trigonal ordered CdSe0.75Te0.25 in P3m1, no. 156 was studied in SevenNet-l3i5 (machine-learned potential), where its formation energy equals -0.6 eV per atom.

Within SCAN, BaCrSb2 in I4/mmm (remark: not the ground state) is found to have a density of states within about 0.2 eV of the Fermi level of 0.410 states/eV per atom, a spin polarisation near the Fermi level of 83.65 % and a largest spin moment on one atom of 3.914 μB.

Within PBE+D3(BJ), Sb2SSeI2 in Pmn21 (-3% biaxial strain in the (001) plane, other dimensions held) is found to have a mean distance to the nearest neighbour of 2.769 Å, a shortest distance from I to its first shell of neighbours of 3.119 Å and a longest distance from I to its first shell of neighbours of 3.139 Å.

Within PBE+D3(BJ), a 2D sheet of Sb6SSe2Te6 (remark: doubtful) is found to have an ionization energy of 5.0 eV.

Ga4TeSeS2 in P3m1 was studied in PET-OMat-S+D3(BJ) (machine-learned potential), where its bulk modulus equals 31 GPa.

Within SevenNet-l3i5 (machine-learned potential), tetragonal CuCo7 in P4/mmm, no. 123 is found to have a lowest optical phonon at the zone centre (negative if imaginary) of 115.4 cm⁻¹.

Within r2SCAN, HfTaC2 in P2/m (+3.6% uniaxial strain along [100]) is found to have a calculated band gap of 0.0 eV.

trigonal ZrW2MoN4 in P3m1, no. 156 (+3% uniaxial deformation along [11-20]) was studied in WC, where its density of states within about 0.2 eV of the Fermi level equals 0.394 states/eV per atom.